Relaxed structures from a DFT study of these cases:
- N on O's site with added F near the interface of amorphous HfO2 on amorphous In2O3
- N on O's site near the interface of amorphous HfO2 on amorphous In2O3

They can include metastable forms and reference structures, such as a clean host or a free molecule. Learned potentials proposed many of the starting structures, and made any amorphous part.

A periodic cell (Hf40In52NO157, charge +5), relaxed in HSE06:
250
Lattice="11 0 0 0 11 0 0 0 26.2338" pbc="T T T"
O 10.903 9.405 0.026
Hf 5.992 5.162 0.324
O 4.32 6.291 0.323
O 9.589 6.932 0.286
Hf 7.791 8.021 0.329
In 2.379 5.509 0.401
O 5.825 9.315 0.41
O 1.036 0.823 0.63
O 10.108 3.983 0.645
In 9.733 0.037 0.688
O 7.737 0.863 0.711
O 2.567 3.527 1.039
O 2.581 9.578 1.134
In 4.128 8.149 1.159
In 5.902 0.203 1.58
In 0.596 2.765 1.573
O 7.286 6.419 1.551
In 0.681 8.363 1.675
O 8.546 9.377 1.69
O 3.932 1.239 1.754
In 8.062 2.763 1.887
In 9.77 5.514 1.993
O 2.256 6.959 1.968
O 9.809 1.572 2.215
O 5.464 4.511 2.189
In 2.227 0.193 2.479
O 6.423 1.917 2.819
In 4.135 3.077 2.833
O 0.599 4.513 2.933
O 10.73 7.04 3.018
O 4.816 7.59 3.073
O 0.639 9.975 3.123
O 8.422 4.375 3.22
O 1.341 1.852 3.424
In 6.305 6.1 3.351
O 5.968 10.192 3.538
In 8.004 9.365 3.688
In 1.879 6.14 3.786
In 10.312 0.947 4.117
O 3.095 4.461 4.358
O 7.679 7.408 4.353
In 4.442 8.9 4.605
In 6.363 1.005 4.707
O 4.445 2.196 4.702
O 3.003 10.479 4.716
O 8.368 0.155 4.818
In 1.127 3.508 4.778
O 9.825 8.998 4.815
In 9.877 6.994 4.891
O 2.485 7.731 5.148
O 10.175 2.787 5.238
O 6.273 5.139 5.219
In 1.113 9.47 5.157
In 8.336 3.82 5.314
O 0.646 5.739 5.634
O 0.174 0.271 5.843
In 4.682 3.995 5.88
In 3.362 1.042 6.116
O 6.91 2.559 6.06
O 8.887 5.688 6.088
O 5.324 8.108 6.264
In 6.985 6.797 6.367
O 5.385 0.131 6.459
O 1.783 2.481 6.562
In 9.432 10.007 6.629
In 2.354 6.629 7.006
O 0.265 8.843 6.952
O 7.908 8.595 7.291
In 10.867 1.868 7.357
O 4.056 5.383 7.365
O 4.29 2.501 7.452
In 10.409 5.225 7.48
In 5.939 9.473 7.738
In 6.238 1.669 7.837
O 9.457 3.422 7.751
O 9.66 0.395 8.146
O 1.387 4.94 8.146
O 2.993 10.953 8.344
O 7.274 5.765 8.361
In 2.765 3.444 8.52
O 10.185 6.884 8.68
O 1.997 7.503 8.826
N 3.889 10.219 8.815
O 6.82 0 8.94
In 0.356 8.811 8.971
In 5.331 5.689 9.148
O 5.719 7.905 9.145
In 8.216 7.541 9.159
O 6.481 3.083 9.284
O 1.225 2.189 9.374
In 8.393 3.869 9.562
In 0.922 6.002 9.936
O 9.458 9.198 9.865
In 8.637 0.157 10.005
O 3.997 4.287 10.042
O 3.897 10.115 10.034
O 10.219 4.678 10.226
In 2.085 0.696 10.608
O 1.111 9.937 10.599
O 9.219 2.054 10.686
In 5.396 2.871 11.098
In 0.138 3.027 11.094
In 5.182 8.168 11.113
O 7.658 7.609 11.169
O 5.498 6.083 11.322
O 3.672 1.689 11.37
O 0.204 7.248 11.448
O 3.218 7.431 11.383
O 7.435 4.265 11.476
O 1.572 4.816 11.609
In 9.424 8.416 11.918
O 6.609 1.433 12.03
In 3.577 5.463 11.981
In 1.693 8.591 12.089
O 8.57 10.415 12.149
O 1.066 1.601 12.418
In 8.233 2.702 12.544
In 7.346 6.05 12.537
In 10.921 5.618 12.883
O 10.176 3.694 12.966
O 4.539 3.758 12.978
O 5.551 8.995 12.955
In 6.671 10.692 13.102
In 2.921 2.409 13.224
O 9.231 6.809 13.359
O 10.959 9.055 13.354
O 2.961 9.194 13.574
In 9.914 10.777 13.774
O 9.153 1.635 14.088
O 3.827 6.108 14.09
O 1.593 3.819 14.236
O 7.088 3.368 14.303
O 6.521 5.993 14.43
O 3.615 1.051 14.636
Hf 0.013 2.666 14.645
O 0.654 6.37 14.704
Hf 4.349 8.137 14.679
Hf 5.368 4.312 14.834
O 8.744 9.274 14.763
In 2.135 10.529 14.867
O 6.802 0.374 15.102
O 0.397 0.606 15.055
Hf 10.353 7.958 15.235
Hf 2.345 5.489 15.484
O 6.087 8.41 15.574
O 1.093 8.877 15.727
Hf 7.869 2.188 15.757
O 9.617 3.594 15.761
O 3.559 3.868 15.889
O 3.75 9.765 16.105
O 9.09 6.471 16.24
Hf 4.852 0.635 16.264
Hf 7.042 6.842 16.349
O 3.253 7.2 16.253
O 5.841 2.562 16.39
Hf 8 9.993 16.523
O 9.106 0.736 16.609
O 0.857 2.431 16.622
O 5.683 5.332 16.663
O 9.888 9.122 16.996
Hf 9.294 4.749 17.369
O 1.718 5.045 17.363
Hf 2.242 8.566 17.357
Hf 0.028 0.825 17.493
O 6.229 10.752 17.489
O 7.986 3.209 17.59
O 3.561 1.154 17.666
Hf 2.518 3.123 17.67
O 7.477 8.354 17.665
Hf 6.179 3.981 18.035
O 1.367 10.39 17.953
O 0.69 7.448 18.114
O 7.55 5.626 18.251
O 4.334 3.451 18.573
O 10.567 4.464 18.821
O 8.487 10.247 18.883
O 1.429 1.674 18.993
Hf 10.055 8.59 18.96
O 9.998 1.558 19.097
Hf 6.535 9.656 19.141
O 3.134 9.04 19.184
Hf 1.203 5.803 19.345
Hf 2.862 0.133 19.42
O 5.777 7.86 19.466
O 3.126 6.243 19.595
O 2.08 3.877 19.651
O 8.986 7.218 19.893
O 4.931 10.722 19.929
O 6.106 4.401 20.116
Hf 0.178 2.925 20.179
Hf 7.09 6.38 20.217
O 10.517 9.938 20.364
Hf 8.915 0.522 20.499
Hf 4.06 3.649 20.545
Hf 3.983 7.659 20.521
O 0.422 7.447 20.602
O 7.204 1.76 20.689
O 3.633 1.676 20.843
O 7.169 10.205 21.116
O 0.252 4.884 21.23
O 8.391 5.093 21.268
O 1.936 10.707 21.265
O 9.571 2.413 21.439
Hf 5.614 0.73 21.547
O 5.431 6.575 21.478
Hf 9.861 6.489 21.824
Hf 0.828 9.07 21.799
Hf 7.417 3.472 21.873
O 1.068 2.413 22.017
O 3.154 4.658 22.005
O 7.767 7.528 22.041
O 2.728 8.069 22.06
O 5.357 2.828 22.189
O 9.31 0.051 22.458
O 9.997 8.429 22.682
Hf 2.53 1.068 22.807
O 4.285 10.902 22.801
Hf 8.064 9.455 22.945
Hf 1.317 4.378 23.019
O 0.704 6.434 23.218
Hf 10.27 1.686 23.33
O 6.447 4.761 23.275
Hf 6.354 6.807 23.372
O 6.8 0.296 23.591
O 8.265 2.855 23.641
Hf 4.418 4.348 23.633
O 6.16 8.838 23.673
O 0.873 0.495 23.844
O 2.971 2.787 23.837
O 4.436 6.434 23.805
O 9.297 6.106 23.865
O 1.109 8.932 23.911
Hf 2.579 7.285 23.995
O 10.864 3.521 24.11
O 2.506 5.165 24.531
Hf 5.021 10.25 24.612
Hf 10.48 7.666 24.729
O 3.18 0.435 24.913
O 8.631 8.831 24.865
In 9.186 4.416 25.031
O 3.461 8.89 25.003
O 9.369 1.06 25.079
Hf 7.393 1.618 25.073
O 6.839 6.593 25.353
O 4.9 3.771 25.513
Hf 1.699 10.207 25.455
O 5.502 0.971 25.73
O 1.272 7.141 25.753
In 3.598 2.166 25.961
O 7.502 3.598 26.185

A periodic cell (Hf40In52NO157, charge +4, net moment 1 μB), relaxed in HSE06:
250
Lattice="11 0 0 0 11 0 0 0 26.2338" pbc="T T T"
O 10.905 9.398 0.038
Hf 5.99 5.165 0.33
O 4.315 6.29 0.318
O 9.59 6.923 0.294
Hf 7.797 8.013 0.335
In 2.375 5.506 0.405
O 5.822 9.316 0.405
O 1.036 0.812 0.634
In 9.733 0.036 0.69
O 7.737 0.872 0.718
O 10.109 3.985 0.662
O 2.558 3.523 1.025
O 2.589 9.577 1.141
In 4.133 8.144 1.167
In 5.907 0.2 1.581
In 0.603 2.757 1.58
O 7.274 6.422 1.551
In 0.685 8.361 1.694
O 8.543 9.378 1.685
O 3.938 1.24 1.758
In 8.067 2.765 1.9
In 9.791 5.506 2.033
O 2.261 6.955 1.975
O 9.811 1.565 2.218
O 5.466 4.513 2.192
In 2.252 0.185 2.507
O 6.41 1.929 2.821
In 4.178 3.056 2.865
O 0.618 4.506 2.939
O 10.742 7.041 3.045
O 4.832 7.582 3.072
O 0.654 9.972 3.135
O 8.429 4.366 3.239
O 1.344 1.843 3.422
In 6.324 6.09 3.367
O 5.982 10.19 3.525
In 8.003 9.35 3.69
In 1.903 6.129 3.798
In 10.33 0.925 4.116
O 3.122 4.448 4.359
O 7.705 7.39 4.355
In 4.459 8.89 4.608
In 6.371 1.007 4.71
O 4.437 2.168 4.736
O 3.026 10.473 4.703
O 8.376 0.164 4.814
In 1.159 3.494 4.789
O 9.817 9.018 4.789
In 9.942 7.021 4.957
O 10.205 2.767 5.227
O 6.286 5.133 5.232
O 2.509 7.724 5.155
In 1.146 9.468 5.172
In 8.377 3.807 5.357
O 0.679 5.724 5.641
O 0.193 0.25 5.848
In 4.712 3.969 5.905
O 6.909 2.571 6.066
O 8.926 5.687 6.104
In 3.39 0.985 6.203
O 5.357 8.088 6.245
O 5.439 0.127 6.437
In 7.014 6.787 6.371
O 1.803 2.476 6.576
In 9.426 10.001 6.619
O 0.231 8.752 6.904
In 2.362 6.617 7.018
O 7.925 8.583 7.282
In 10.896 1.857 7.357
O 4.064 5.36 7.39
O 4.318 2.496 7.484
In 10.402 5.192 7.546
O 9.425 3.381 7.709
In 5.925 9.461 7.741
In 6.261 1.647 7.846
O 9.745 0.352 8.158
O 1.398 4.939 8.152
O 2.984 10.876 8.182
O 7.308 5.717 8.367
In 2.784 3.464 8.519
N 3.92 10.008 8.63
O 10.182 6.871 8.71
O 1.978 7.49 8.832
In 0.355 8.812 8.938
O 6.897 10.983 8.903
O 5.804 7.863 9.141
In 5.376 5.668 9.178
In 8.206 7.537 9.165
O 6.487 3.041 9.32
O 1.264 2.163 9.384
In 8.398 3.847 9.57
O 9.476 9.184 9.862
O 3.975 10.058 9.949
In 8.679 0.143 9.999
In 0.927 5.994 9.963
O 4.019 4.279 10.06
O 10.284 4.581 10.127
In 2.337 0.547 10.237
O 1.086 9.989 10.568
O 9.226 2.04 10.706
In 5.043 8.24 11.033
In 5.347 2.823 11.105
In 0.172 2.958 11.128
O 7.715 7.583 11.175
O 5.47 6.15 11.331
O 3.553 1.71 11.365
O 3.144 7.409 11.377
O 7.44 4.301 11.467
O 0.203 7.228 11.48
O 1.573 4.78 11.618
In 9.437 8.42 11.923
In 3.574 5.461 11.988
O 6.58 1.434 12.051
In 1.671 8.642 12.054
O 8.576 10.422 12.133
In 8.209 2.724 12.542
In 7.325 6.085 12.537
O 0.88 1.681 12.742
In 10.934 5.626 12.929
O 5.525 8.996 12.902
O 4.504 3.739 12.981
O 10.127 3.744 12.955
In 6.683 10.667 13.095
In 2.852 2.413 13.221
O 10.975 9.1 13.338
O 9.246 6.854 13.413
O 2.944 9.215 13.557
In 9.948 10.83 13.729
O 9.13 1.649 14.089
O 3.825 6.116 14.092
O 7.056 3.362 14.295
O 1.567 3.906 14.252
O 6.519 5.982 14.43
O 3.573 1.075 14.642
Hf 0.026 2.665 14.599
Hf 4.336 8.156 14.649
O 0.651 6.407 14.736
O 8.748 9.332 14.738
Hf 5.349 4.309 14.829
In 2.1 10.543 14.85
O 6.776 0.378 15.093
O 0.346 0.583 15.173
Hf 10.322 7.976 15.218
Hf 2.34 5.51 15.493
O 6.086 8.419 15.522
O 9.59 3.598 15.749
O 1.073 8.891 15.728
Hf 7.864 2.199 15.753
O 3.544 3.875 15.896
O 3.737 9.784 16.086
Hf 4.836 0.647 16.248
O 9.065 6.48 16.239
O 3.257 7.228 16.247
Hf 7.021 6.849 16.338
O 5.828 2.575 16.389
Hf 7.98 10.005 16.501
O 9.067 0.746 16.636
O 0.855 2.471 16.609
O 5.665 5.34 16.659
O 9.848 9.098 16.993
Hf 2.232 8.586 17.34
Hf 9.286 4.752 17.35
O 1.728 5.069 17.379
Hf 0.023 0.848 17.457
O 6.211 10.768 17.484
O 7.973 3.221 17.593
O 7.421 8.372 17.643
O 3.549 1.158 17.665
Hf 2.511 3.136 17.664
Hf 6.168 3.993 18.031
O 1.334 10.396 17.966
O 0.695 7.463 18.124
O 7.535 5.638 18.249
O 4.328 3.454 18.577
O 10.562 4.475 18.813
O 8.48 10.24 18.891
O 1.419 1.688 18.982
Hf 10.063 8.605 18.96
O 9.99 1.566 19.094
Hf 6.525 9.668 19.129
O 3.127 9.05 19.178
Hf 1.201 5.812 19.344
Hf 2.848 0.144 19.413
O 5.771 7.873 19.475
O 3.125 6.246 19.614
O 2.072 3.885 19.656
O 8.983 7.234 19.886
O 4.92 10.731 19.928
O 6.099 4.411 20.118
Hf 0.167 2.934 20.169
Hf 7.085 6.39 20.211
O 10.509 9.947 20.378
Hf 8.913 0.527 20.493
Hf 4.052 3.658 20.544
Hf 3.977 7.674 20.521
O 0.417 7.458 20.61
O 7.199 1.766 20.689
O 3.623 1.685 20.844
O 7.158 10.213 21.119
O 0.242 4.893 21.231
O 8.386 5.104 21.265
O 1.931 10.714 21.267
O 9.563 2.425 21.44
Hf 5.607 0.736 21.542
O 5.428 6.586 21.479
Hf 9.856 6.499 21.824
Hf 0.823 9.079 21.807
Hf 7.415 3.479 21.872
O 1.058 2.42 22.016
O 3.148 4.664 22.009
O 7.767 7.535 22.044
O 2.726 8.081 22.066
O 5.353 2.834 22.187
O 9.302 0.063 22.46
O 9.994 8.437 22.689
Hf 2.525 1.075 22.808
O 4.284 10.912 22.805
Hf 8.059 9.464 22.946
Hf 1.312 4.385 23.017
O 0.702 6.442 23.22
Hf 10.265 1.696 23.329
O 6.442 4.767 23.271
Hf 6.351 6.812 23.369
O 6.802 0.297 23.602
O 8.26 2.862 23.644
Hf 4.415 4.352 23.634
O 6.156 8.842 23.672
O 0.868 0.502 23.846
O 2.969 2.791 23.836
O 4.433 6.439 23.806
O 9.298 6.108 23.868
O 1.105 8.938 23.921
Hf 2.577 7.29 24
O 10.861 3.528 24.116
O 2.503 5.169 24.529
Hf 5.021 10.255 24.616
Hf 10.48 7.67 24.735
O 3.179 0.44 24.918
O 8.629 8.831 24.868
In 9.189 4.426 25.049
O 3.459 8.895 25.004
O 9.368 1.064 25.082
Hf 7.393 1.625 25.077
O 6.839 6.592 25.351
O 4.904 3.772 25.51
Hf 1.699 10.213 25.468
O 5.502 0.975 25.734
O 1.272 7.14 25.757
In 3.599 2.17 25.967
O 7.505 3.603 26.193

A periodic cell (FHf40In52NO157, charge +6), relaxed in HSE06:
251
Lattice="11 0 0 0 11 0 0 0 26.2338" pbc="T T T"
O 10.98 9.411 0.036
O 7.825 3.749 0.083
O 9.585 6.859 0.246
Hf 7.864 8.049 0.261
O 5.925 9.441 0.333
Hf 5.921 5.28 0.387
In 2.108 5.425 0.355
O 4.15 6.26 0.441
O 0.044 4.456 0.452
In 9.886 0.124 0.697
O 1.204 0.779 0.671
O 7.863 0.979 0.872
In 4.272 8.238 0.929
O 2.779 3.507 1.119
O 2.556 9.434 1.2
In 5.983 0.256 1.549
O 8.706 9.44 1.512
In 0.82 2.753 1.641
O 6.922 6.902 1.627
O 3.982 1.122 1.694
In 0.648 8.408 1.786
In 10.235 5.618 2.056
O 1.692 6.617 2.085
O 10.067 1.67 2.153
In 8.147 2.744 2.2
O 5.565 4.608 2.244
In 2.356 0.114 2.52
O 6.213 2.031 2.699
In 4.269 3.023 2.781
O 8.572 4.673 2.921
O 4.501 7.736 3.012
O 0.456 4.286 3.061
O 10.264 7.431 3.148
O 0.669 9.995 3.252
In 6.914 5.849 3.367
In 8.228 9.122 3.428
O 6.307 10.216 3.495
O 1.6 1.799 3.588
In 3.046 6.402 3.597
In 10.516 0.997 4.122
O 8.346 2.024 4.245
O 3.302 4.489 4.296
O 3.253 10.397 4.526
In 6.495 1.159 4.645
O 7.941 7.447 4.579
In 4.837 9.044 4.566
O 4.492 2.114 4.741
O 9.178 10.456 4.655
In 1.221 3.782 4.838
In 10.091 6.864 5.148
O 6.166 5.308 5.174
In 1.351 9.38 5.155
O 2.549 7.63 5.257
O 10.543 2.579 5.499
In 8.571 3.42 5.748
In 2.935 1.153 5.784
In 4.849 3.901 5.855
O 0.638 5.595 5.929
O 1.027 0.249 6.026
O 8.928 5.454 6.212
O 5.458 8.085 6.242
O 10.652 8.614 6.223
O 6.626 2.744 6.334
In 7.066 6.662 6.432
O 6.648 10.871 6.38
O 1.933 2.876 6.571
In 8.687 10.065 6.574
In 2.342 6.453 7.007
In 0.089 1.673 7.374
O 4.045 5.096 7.405
O 7.886 8.361 7.541
O 4.027 1.709 7.59
O 3.621 9.851 7.578
O 9.393 3.109 7.752
In 10.471 4.965 7.775
In 6.064 1.386 7.88
In 5.916 9.236 7.92
O 9.908 10.953 8.017
In 0.009 8.894 8.331
In 2.846 3.364 8.437
O 1.496 5.035 8.464
O 7.181 5.663 8.472
O 1.802 7.829 8.491
O 10.299 6.885 8.583
N 3.135 10.221 8.636
O 1.918 10.536 8.697
O 6.809 10.772 9.071
O 1.193 2.178 9.21
In 5.231 5.589 9.222
O 5.143 7.771 9.175
O 6.177 2.875 9.274
In 8.424 7.264 9.279
In 8.067 3.708 9.439
O 3.817 10.372 9.655
O 9.888 4.655 9.922
In 1.146 6.416 9.998
O 9.652 9.116 9.967
In 8.708 10.995 9.999
O 3.934 4.125 10.091
O 8.861 2.001 10.504
In 1.95 0.668 10.629
In 10.906 3.041 10.76
O 7.569 7.535 11.083
In 5.248 2.659 11.164
In 4.808 8.08 11.155
O 0.079 0.982 11.344
O 2.834 7.171 11.321
O 7.204 4.104 11.425
O 5.276 6.053 11.362
O 1.338 4.728 11.467
F 1.662 9.803 11.529
O 3.338 1.701 11.641
O 0.061 7.184 11.586
In 3.391 5.174 11.931
In 9.273 8.27 12.066
O 6.486 1.334 12.186
O 8.532 10.286 12.187
In 7.169 5.922 12.402
In 8.164 2.602 12.5
O 10.175 3.458 12.794
In 1.535 8.065 12.771
In 10.779 5.434 12.857
O 5.588 8.845 12.904
In 10.382 0.029 12.998
O 4.54 3.641 12.994
O 9.021 6.482 13.23
In 6.668 10.582 13.188
In 2.957 2.369 13.609
O 10.712 9.054 13.567
O 3.131 8.838 13.734
O 1.131 0.93 13.994
O 9.248 1.488 14.05
O 3.708 5.859 13.997
O 1.443 3.855 14.187
O 7.186 3.474 14.284
O 6.235 6.212 14.255
O 0.765 6.572 14.449
O 3.978 0.892 14.608
Hf 4.616 7.694 14.558
Hf 10.968 2.59 14.678
Hf 5.375 4.305 14.809
In 2.437 10.465 14.794
O 6.936 0.316 15.162
O 8.493 8.659 15.186
Hf 2.28 5.464 15.447
Hf 10.449 8.07 15.464
Hf 7.905 2.209 15.722
O 9.651 3.61 15.748
O 3.506 3.767 15.739
O 1.202 9.092 15.748
O 5.92 8.386 15.797
O 3.25 7.139 16.159
O 5.872 2.6 16.318
O 9.381 6.453 16.315
Hf 7.297 7.052 16.285
Hf 4.955 0.606 16.394
O 3.725 9.931 16.431
O 0.905 2.026 16.497
O 5.853 5.41 16.507
O 9.255 0.83 16.561
Hf 8.132 10.088 16.602
O 10.092 9.419 17.084
O 1.644 4.935 17.281
Hf 9.344 4.739 17.405
Hf 2.421 8.613 17.351
O 7.989 3.215 17.554
O 6.411 10.827 17.568
Hf 10.991 0.679 17.712
O 3.626 1.247 17.726
Hf 2.509 3.036 17.672
O 7.631 8.411 17.729
Hf 6.209 4.088 17.944
O 0.752 7.438 17.999
O 7.645 5.701 18.177
O 1.396 10.29 18.182
O 4.307 3.647 18.424
O 10.607 4.464 18.851
O 8.613 10.313 18.942
O 1.434 1.668 19.003
Hf 10.238 8.642 19.033
O 10.006 1.636 19.163
O 3.227 8.974 19.228
Hf 6.653 9.691 19.217
Hf 1.244 5.816 19.298
Hf 2.909 0.127 19.434
O 5.863 7.912 19.517
O 2.092 3.883 19.605
O 3.21 6.143 19.622
O 4.975 10.767 19.82
O 9.101 7.269 19.884
O 6.131 4.52 19.969
Hf 0.23 2.966 20.231
Hf 7.186 6.414 20.183
Hf 4.095 3.866 20.443
O 10.638 10.013 20.419
O 0.542 7.52 20.53
Hf 4.061 7.606 20.544
Hf 8.948 0.6 20.591
O 3.719 1.809 20.68
O 7.278 1.865 20.695
O 7.199 10.343 21.146
O 0.326 4.957 21.196
Hf 5.55 0.956 21.324
O 8.453 5.141 21.256
O 2.1 10.748 21.321
O 9.646 2.477 21.489
O 5.522 6.528 21.48
Hf 9.923 6.557 21.829
Hf 0.96 9.099 21.814
Hf 7.512 3.531 21.947
O 3.193 4.707 22.01
O 7.848 7.581 22.01
O 1.166 2.471 22.051
O 5.392 2.999 22.062
O 2.853 8.088 22.077
O 9.383 0.118 22.511
O 10.112 8.492 22.659
O 4.523 0.162 22.803
Hf 2.597 1.125 22.878
Hf 1.365 4.468 23.004
Hf 8.115 9.538 22.989
O 0.79 6.519 23.175
O 6.545 4.787 23.302
Hf 10.328 1.765 23.4
Hf 6.468 6.828 23.359
O 8.282 2.796 23.637
Hf 4.506 4.383 23.617
O 6.186 8.849 23.61
O 9.376 6.187 23.843
O 4.54 6.449 23.838
O 0.961 0.584 23.915
O 3.111 2.809 23.887
O 1.242 9.014 23.898
O 7.096 0.154 23.972
Hf 2.693 7.315 24.035
O 10.86 3.646 24.051
O 2.563 5.195 24.513
Hf 5.214 10.365 24.589
Hf 10.581 7.754 24.693
O 8.733 8.843 24.814
O 3.301 0.41 24.906
O 3.605 8.896 25.067
O 9.53 1.219 25.192
Hf 7.537 1.754 25.228
In 9.425 4.652 25.255
O 6.86 6.623 25.37
O 5.056 3.836 25.511
Hf 1.814 10.201 25.516
O 5.607 1.123 25.736
O 1.352 7.232 25.694
In 3.724 2.184 25.96

A periodic cell (FHf40In52NO157, charge +5, net moment 1 μB), relaxed in HSE06:
251
Lattice="11 0 0 0 11 0 0 0 26.2338" pbc="T T T"
O 7.813 3.66 0.024
O 10.945 9.405 0.039
O 9.578 6.914 0.276
Hf 7.854 8.05 0.286
O 5.868 9.434 0.331
O 0.001 4.454 0.431
Hf 5.861 5.328 0.405
In 2.081 5.425 0.354
O 4.121 6.295 0.431
O 1.133 0.792 0.639
In 9.825 0.106 0.688
O 7.803 0.916 0.774
In 4.227 8.256 1.016
O 2.746 3.531 1.117
O 2.521 9.472 1.203
In 5.91 0.257 1.518
O 6.833 6.935 1.636
O 8.652 9.42 1.584
O 3.918 1.157 1.682
In 0.765 2.78 1.653
In 0.605 8.425 1.811
In 10.23 5.616 2.038
O 1.707 6.66 2.05
O 9.982 1.685 2.096
In 8.091 2.762 2.108
O 5.547 4.612 2.256
In 2.245 0.163 2.516
O 6.223 1.989 2.662
In 4.282 3.019 2.792
O 8.528 4.702 2.778
O 0.5 4.355 3.086
O 4.436 7.73 3.077
O 10.279 7.394 3.16
O 0.564 9.984 3.233
In 6.895 5.827 3.376
O 1.431 1.83 3.516
In 7.966 9.131 3.455
O 6.097 10.204 3.452
In 2.954 6.389 3.636
In 10.298 1.146 4.146
O 8.355 2.173 4.174
O 3.324 4.498 4.366
O 7.878 7.4 4.512
O 3.106 10.499 4.465
In 6.584 1.073 4.638
O 4.578 2.159 4.688
In 4.659 9.084 4.652
In 1.307 3.653 4.84
O 8.529 10.625 4.751
In 10.223 6.797 5.101
O 2.515 7.721 5.234
In 1.302 9.514 5.173
O 6.432 5.071 5.254
O 10.498 2.796 5.542
In 8.515 3.545 5.746
O 0.111 0.127 5.829
O 0.758 5.557 5.907
In 3.43 1.009 5.985
In 4.933 3.833 5.956
O 8.999 5.561 6.214
O 5.387 7.987 6.229
O 6.781 2.53 6.317
O 10.741 8.501 6.316
O 5.523 10.935 6.331
In 7.094 6.711 6.397
O 1.941 2.459 6.531
In 9.224 10.014 6.547
In 2.417 6.472 6.963
O 2.841 10.109 7.006
In 0.03 1.71 7.352
O 4.086 5.206 7.386
O 7.877 8.518 7.422
O 4.3 2.294 7.489
In 10.485 4.995 7.748
O 9.346 3.248 7.8
In 5.837 9.329 7.782
In 6.14 1.423 7.937
O 9.632 0.29 8.093
N 2.645 10.142 8.287
In 2.827 3.394 8.443
O 1.491 4.968 8.395
O 7.184 5.758 8.454
In 0.15 8.701 8.515
O 10.228 6.845 8.649
O 1.908 7.634 8.597
O 1.396 10.459 8.652
O 3.554 10.68 9.032
O 6.773 10.782 9.025
O 1.234 2.198 9.207
In 5.23 5.693 9.194
In 8.328 7.441 9.197
O 5.19 7.91 9.182
O 6.33 2.882 9.357
In 8.183 3.783 9.541
O 9.648 9.165 9.916
In 8.664 0.061 9.972
O 10.06 4.654 10.045
In 1.187 6.22 10.042
O 3.988 4.181 10.082
In 2.057 0.613 10.471
O 8.95 2.026 10.612
In 10.989 2.975 10.816
O 7.614 7.594 11.084
In 5.307 2.68 11.162
In 4.827 8.13 11.17
O 0.263 0.964 11.39
O 5.349 6.107 11.351
O 2.902 7.141 11.359
O 7.298 4.17 11.494
O 1.445 4.688 11.548
O 0.13 7.195 11.545
F 1.945 9.773 11.468
O 3.423 1.667 11.554
In 3.5 5.184 11.965
In 9.346 8.295 12.01
O 6.542 1.353 12.207
O 8.582 10.306 12.166
In 7.218 6.002 12.423
In 8.212 2.635 12.558
In 1.595 8.079 12.735
In 10.807 5.447 12.837
O 10.252 3.467 12.866
O 5.624 8.863 12.935
In 10.422 0.053 12.987
O 4.582 3.614 13.014
O 9.088 6.545 13.235
In 6.73 10.591 13.194
In 2.975 2.299 13.496
O 10.781 9.067 13.532
O 3.165 8.819 13.768
O 1.162 0.913 14.03
O 3.794 5.84 14.044
O 9.298 1.485 14.075
O 1.557 3.796 14.23
O 7.226 3.47 14.334
O 6.296 6.223 14.297
O 0.806 6.549 14.444
O 3.989 0.904 14.618
Hf 4.652 7.7 14.604
Hf 0.032 2.588 14.711
Hf 5.404 4.302 14.846
In 2.461 10.45 14.815
O 6.975 0.314 15.177
O 8.534 8.663 15.185
Hf 10.482 8.057 15.438
Hf 2.324 5.447 15.468
Hf 7.952 2.194 15.753
O 9.698 3.592 15.785
O 3.588 3.815 15.845
O 5.965 8.376 15.846
O 1.232 9.064 15.763
O 3.283 7.13 16.183
O 9.414 6.444 16.33
Hf 7.335 7.03 16.304
Hf 4.979 0.6 16.396
O 5.917 2.581 16.361
O 3.756 9.911 16.425
O 0.966 2.018 16.529
O 5.919 5.383 16.546
O 9.3 0.815 16.579
Hf 8.168 10.077 16.617
O 10.133 9.412 17.08
O 1.649 4.918 17.289
Hf 9.377 4.727 17.427
Hf 2.445 8.602 17.382
O 8.034 3.193 17.592
O 6.41 10.783 17.567
Hf 0.053 0.661 17.723
Hf 2.564 3.043 17.694
O 7.718 8.384 17.748
O 3.681 1.228 17.763
Hf 6.254 4.054 17.99
O 0.762 7.437 18.016
O 7.676 5.669 18.23
O 1.458 10.291 18.195
O 4.368 3.595 18.502
O 10.635 4.443 18.866
O 8.611 10.323 18.915
O 1.491 1.667 19.027
Hf 10.208 8.607 19.016
O 10.059 1.61 19.168
O 3.304 9.019 19.228
Hf 6.661 9.67 19.218
Hf 1.267 5.813 19.31
Hf 2.982 0.122 19.483
O 3.189 6.254 19.537
O 5.892 7.875 19.489
O 2.155 3.885 19.629
O 9.096 7.249 19.92
O 5.052 10.749 19.948
O 6.187 4.441 20.06
Hf 0.272 2.949 20.232
Hf 7.198 6.392 20.222
O 10.612 9.972 20.402
Hf 4.157 3.691 20.516
O 0.531 7.497 20.538
Hf 4.078 7.619 20.538
Hf 8.983 0.574 20.573
O 7.297 1.801 20.72
O 3.744 1.719 20.819
O 7.271 10.249 21.137
O 0.358 4.935 21.204
O 8.49 5.121 21.278
O 2.038 10.732 21.302
O 9.665 2.454 21.479
O 5.533 6.561 21.491
Hf 5.693 0.795 21.573
Hf 9.95 6.526 21.844
Hf 0.948 9.082 21.815
Hf 7.528 3.502 21.925
O 1.185 2.46 22.04
O 3.259 4.676 21.994
O 7.854 7.562 22.045
O 2.842 8.071 22.07
O 5.447 2.877 22.176
O 9.393 0.093 22.504
O 10.099 8.472 22.672
O 4.354 10.946 22.793
Hf 2.592 1.093 22.868
Hf 1.402 4.437 23
Hf 8.133 9.505 22.966
O 0.796 6.494 23.169
O 6.538 4.788 23.265
Hf 10.329 1.746 23.386
Hf 6.463 6.823 23.385
O 6.875 0.336 23.615
O 8.342 2.865 23.648
Hf 4.521 4.368 23.642
O 6.23 8.858 23.669
O 0.941 0.566 23.901
O 3.105 2.799 23.876
O 9.386 6.174 23.872
O 4.543 6.446 23.855
O 1.223 9.002 23.899
Hf 2.679 7.312 24.036
O 10.912 3.609 24.054
O 2.577 5.186 24.511
Hf 5.137 10.334 24.592
Hf 10.562 7.75 24.716
O 8.706 8.887 24.835
O 3.262 0.424 24.931
O 9.448 1.124 25.116
O 3.571 8.897 25.069
Hf 7.493 1.755 25.163
In 9.404 4.575 25.196
O 6.889 6.585 25.382
O 5.048 3.833 25.538
Hf 1.774 10.21 25.522
O 5.582 1.085 25.686
O 1.33 7.213 25.677
In 3.683 2.194 25.969
